Calculated properties

Al4RuNiCo2 (space group Pmm2, #25)
functional: OFR2
remark: doubtful: it includes the strain energy of another functional's geometry
ΔHf: -0.65 eV per atom